C40 TiSi2 [P6222, hexagonal] by DFT (LDA) → D(E) averaged from about 0.4 eV below to about 0.4 eV above EF 0.423 states/eV per atom
Ba5P4 [Cmce, orthorhombic], (0 0 1) surface plane, d_slab = 4.2 Å by PET-OMat-S (machine-learned potential) → γ_surf 0.41 J/m^2
K2CuCoH6, (11-20)-oriented slab, ca. 11 Å thick, in the ordered crystal's own setting, outermost H sites occupied by F by DFT (r2SCAN) → ionization energy 4.53 eV
AlSiO3 [P-31m] by SevenNet-l3i5 (machine-learned potential) → lowest zone-center optical phonon frequency (negative if imaginary) 231.6 cm-1
ZrPtSi [P63mc], Fe substituting for Pt, 1 in 12 by HISS → D(E) averaged from about 0.4 eV below to about 0.4 eV above EF 0.175 states/eV per atom
Y2RhZn6 [P-3m1, trigonal] by DFT-PBEsol → lowest zone-center optical phonon frequency (negative if imaginary) 83.59 cm-1
YSc4Pd5 [P4/mmm, tetragonal], Au atom occupying a Pd lattice site (AuPd) (site 2 of 3), substituted fraction x = 1/20 by DFT-PBEsol → D(E) averaged from about 0.4 eV below to about 0.4 eV above EF 0.689 states/eV per atom
Mn3Se4Te2 [P3m1, trigonal], neutral Se vacancy defect (VSe) (site 1 of 4), supercell of 36 atoms by PBEsol+DMFT → largest persistent d-electron local moment in the paramagnet 3.744 Bohr magnetons, maximum equal-time d-shell moment 3.882 Bohr magnetons
Ba2NF [R-3m, rhombohedral] by DFT (r2SCAN) → average volume per atom 22.9 Å^3/atom
Ir5Rh4Co [P4/mmm, tetragonal], (1 1 0) surface plane, d_slab = 7.6 Å by DFT-PBEsol → D(E) averaged from about 0.2 eV below to about 0.2 eV above EF 1.632 states/eV per atom, spin polarisation near the Fermi level -0.71 %, maximum spin magnetic moment on a single atom 1.518 Bohr magnetons
IrRhZnGa [F-43m, cubic], (1 1 0) surface plane, d_slab = 6.3 Å by hybrid DFT (HSE06) → D(E) averaged from about 0.2 eV below to about 0.2 eV above EF 0.358 states/eV per atom
MgBe2N2 [P-3m1, trigonal] by WC (remark: doubtful: it includes the strain energy of another functional's geometry) → ΔHf -1.12 eV per atom
Li2Cu2TeO6 [C2/m, monoclinic], Hg atom occupying a Li lattice site (HgLi), substituted fraction x = 1/8 by DFT (r2SCAN) → theoretical gap between the highest occupied and lowest unoccupied levels 0.000 eV
TiVCoAl [F-43m], (110) surface, 10.5 Å film by DFT-PBEsol → electron work function 4.49 eV
In5Ga3P8 [Cm, monoclinic], Sn atom occupying an In lattice site (SnIn) (site 3 of 5), substituted fraction x = 1/15 by DFT-PBEsol → theoretical maximum gap around the Fermi energy 0.392 eV, theoretical gap between the highest occupied and lowest unoccupied levels 0.000 eV
CaCu2O3 [Pmmn, orthorhombic], Ge atom occupying an O lattice site (GeO) (3-fold site), substituted fraction x = 1/24 by HSE03 → D(E) averaged from about 0.4 eV below to about 0.4 eV above EF 0.079 states/eV per atom
SrAl4O7 [C2/c, monoclinic], vanadium atom occupying a Sr lattice site, substituted fraction x = 1/4 by PBEsol+DMFT → largest persistent d-electron local moment in the paramagnet 2.959 Bohr magnetons, maximum equal-time d-shell moment 2.998 Bohr magnetons
Ge3Si [P21/m, monoclinic], (1 0 0) surface plane, d_slab = 13.7 Å, hydrogen termination by HSEsol → CBM depth below vacuum 3.41 eV
La2Pd2SiAs [P-6m2], (11-20) surface, 6.4 Å film by hybrid DFT (HSE06) → theoretical energy band gap 0.00 eV
Pd7Ag6 [R-3m, rhombohedral], neutral Ag vacancy defect (VAg) (16-fold site), in the palladium-rich limit, using a cell of 52 atoms by DFT (r2SCAN) → formation energy E_f 1.55 eV
PtAu5Ag4 [P4/mmm, tetragonal], (1 0 1) surface plane, d_slab = 11.3 Å by DFT (r2SCAN) → γ_surf 1.19 J/m^2
Ca5Al4 [C2/m], neutral Al vacancy (next to 1 Al), 36-atom cell, Al-rich by DFT (r2SCAN) → formation energy E_f 0.82 eV
Rb2KAs [P63/mmc], (11-20) surface, 14.6 Å film by rMS-RPBEl → CBM depth below vacuum 2.08 eV
Hf2Pd3In [P-3m1] by DFT-PBEsol → second-order elastic constant C33 230.2 GPa, second-order elastic constant C44 32.43 GPa, Poisson's ratio (Hill) 0.380, longitudinal wave speed cL in a polycrystal 4.113 km s⁻¹, polycrystalline shear wave velocity 1.808 km s⁻¹, Debye characteristic temperature from elastic data 233.8 K